Calculated properties

GdYRu2Pd2 in Pmma, 2 + 2 superlattice | r²SCAN (remark: doubtful: it includes the strain energy of another functional's geometry) | ΔEf -0.51 eV/atom
Ga4Pt4YLa in P4mm, 1 + 1 superlattice | r²SCAN | theoretical density 11.35 g cm⁻³ | ⟨dNN⟩ 2.639 Å | lattice parameter a 4.202 Å | unit-cell edge length c 10.66 Å | average nearest-neighbor distance around La (CN = 16) 3.331 Å | average nearest-neighbor distance around Y (CN = 16) 3.283 Å
sodium metasilicate (Na2SiO3) in Cmc21 | GW (G0W0 from HSE06) | calculated band gap 7.35 eV
PtCeSi in I41md | HSE12s | N(E) within ~0.4 eV of EF 0.789 states/eV per atom